Computed values

1. hexagonal ZrTaB<sub>4</sub> (space group P6/mmm), substitutional tungsten impurity at the zirconium site (W<sub>Zr</sub>), 1 in 4: GGA-PBE density of states N(E) averaged over approximately E<sub>F</sub> ± 0.4 eV 0.281 states/eV per atom
2. rhombohedral AgAlTe<sub>2</sub> (space group R-3m), neutral vacancy on the tellurium sublattice (V<sub>Te</sub>), 28-atom cell: GGA-PBEsol density of states N(E) averaged over approximately E<sub>F</sub> ± 0.4 eV 0.235 states/eV per atom
3. Ni2Al5 (space group C2/m), neutral Al-on-Ni antisite, 28-atom cell: optB88-vdW density of states N(E) averaged over approximately E<sub>F</sub> ± 0.4 eV 0.331 states/eV per atom
4. trigonal Ga<sub>2</sub>PN (space group P3m1): r²SCAN density of states N(E) averaged over approximately E<sub>F</sub> ± 0.4 eV 0.060 states/eV per atom
5. FePd4 (space group R-3m), Cr substituting for Fe, 25% Cr: AM05 density of states N(E) averaged over approximately E<sub>F</sub> ± 0.4 eV 1.330 states/eV per atom, electron spin polarization in an energy window around E<sub>F</sub> -1.87 %, net magnetic moment of the simulation cell (spin only) 13.06 Bohr magnetons, maximum site-projected spin moment 2.993 Bohr magnetons
6. TiRuGe (space group P4/nmm): GGA-PBEsol density of states N(E) averaged over approximately E<sub>F</sub> ± 0.4 eV 0.550 states/eV per atom
7. cubic AgAu<sub>7</sub> (space group Fm-3m), neutral vacancy on the gold sublattice (V<sub>Au</sub>) (next to 12 Au), 32-atom cell: r²SCAN+D3(BJ) (remark: doubtful) density of states N(E) averaged over approximately E<sub>F</sub> ± 0.4 eV 0.263 states/eV per atom
8. tetragonal NbTa<sub>3</sub>O<sub>8</sub> (space group P4/mmm): GGA-PBE (remark: doubtful) density of states N(E) averaged over approximately E<sub>F</sub> ± 0.4 eV 0.870 states/eV per atom
9. rhombohedral Ti<sub>8</sub>C<sub>5</sub> (space group R-3m): r²SCAN density of states N(E) averaged over approximately E<sub>F</sub> ± 0.4 eV 0.472 states/eV per atom
10. TiMoSi4 (space group P2/c): LDA density of states N(E) averaged over approximately E<sub>F</sub> ± 0.4 eV 0.400 states/eV per atom
11. C15 ZrV<sub>2</sub> (space group Fd-3m), substitutional titanium impurity at the zirconium site (Ti<sub>Zr</sub>), 1 in 8: GGA-PBEsol density of states N(E) averaged over approximately E<sub>F</sub> ± 0.4 eV 1.791 states/eV per atom
12. theta-Al<sub>2</sub>Cu (space group I4/mcm): PBE+D3(BJ) density of states N(E) averaged over approximately E<sub>F</sub> ± 0.4 eV 0.346 states/eV per atom
13. orthorhombic HfTiB<sub>4</sub> (space group Immm): GGA-PBEsol density of states N(E) averaged over approximately E<sub>F</sub> ± 0.4 eV 0.119 states/eV per atom
14. MoTaTe4 (space group P-6m2), neutral Te vacancy (next to 3 Mo), 24-atom cell: rev-vdW-DF2 density of states N(E) averaged over approximately E<sub>F</sub> ± 0.4 eV 0.590 states/eV per atom
15. anti-CdI2-type Ti<sub>2</sub>O (space group P-3m1), substitutional vanadium impurity at the titanium site, 5.56% V: WC density of states N(E) averaged over approximately E<sub>F</sub> ± 0.4 eV 0.455 states/eV per atom
16. tetragonal ZrTiHf<sub>2</sub>C<sub>2</sub>N<sub>2</sub> (space group P4/mmm): r²SCAN density of states N(E) averaged over approximately E<sub>F</sub> ± 0.4 eV 0.247 states/eV per atom